Simulation summary

Formula & Space group & Theory & Average electron effective mass [m0] \\
\hline
NaBeAs & P4/nmm, #129 & DFT (r2SCAN) & 0.46 \\
ThPI & Pmmn, #59 & r2SCAN+D4 & 1.53 \\
Zn$_{2}$AlPS$_{2}$ & Imm2, #44 & r2SCAN+rVV10 & 0.39 \\
La$_{2}$O$_{2}$Te & I4/mmm, #139 & DFT (r2SCAN) & 1.83 \\
zinc-blende GeSi & F-43m & r2SCAN+rVV10 & 0.29 \\
SrBi$_{2}$Sb$_{2}$O$_{9}$ & I4/mmm, #139 & DFT (r2SCAN) & 0.44 \\
defect chalcopyrite HgGa$_{2}$S$_{4}$ & I$\bar{4}$, #82 & DFT (r2SCAN) & 0.23 \\
Li$_{8}$SnO$_{6}$ & Cm, #8 & DFT (r2SCAN) & 0.63 \\